DFT results

[DFT (r2SCAN)] SrCu₄TiO(PO₄)₄ (space group P42₁2, No. 90): net magnetic moment = 0.00 μB/atom
[DFT (r2SCAN)] Dy₃CuSiS₇ (space group P6₃, No. 173): electron Frohlich coupling = 1.45, electron polaron binding = 46 meV, electron polaron mass = 0.95 m_e, hole Frohlich coupling = 1.90, hole polaron binding = 60 meV, hole polaron mass = 1.7 m_e
[r²SCAN+rVV10] Ga₇Te₁₀ (space group R32, No. 155), at 300 kelvin: lattice thermal conductivity (a) = 1.0 W/(m K), lattice thermal conductivity (b) = 1.0 W/(m K), lattice thermal conductivity (c) = 1.6 W/(m K)
[DFT (r2SCAN)] SrLaPd₄In₂ (space group P6̄m2, No. 187): resistivity at 300 K (a) = 13 μΩ cm, resistivity at 300 K (c) = 41 μΩ cm
[DFT (r2SCAN)] La₃ZnAlS₇ (space group P6₃, No. 173), at 600 kelvin: cubic forces at classical thermal displacements percent of harmonic = 25, four phonon percent of heat carrying phonons scattering = 14, tunnelling percent of conductivity = 26
[hybrid DFT (HSE06)] SrSnS2 (space group Cm): electronic permittivity = 9.17, refractive index = 3.03, birefringence = 0.553, reflectance below the gap = 0.254, electronic polarisability = 18.3 Å³ per formula unit
[r²SCAN and HSE06] Ag₃F₄ (space group I4̄2d, No. 122): static dielectric constant = 13.0
[r²SCAN+rVV10 and PBEsol] BaGdAuSe₃ (space group Cmcm, No. 63): strongest infrared line = 117 cm-1, strongest infrared line's intensity = 371 km/mol, total infrared intensity = 1188 km/mol, highest polar longitudinal frequency = 186 cm-1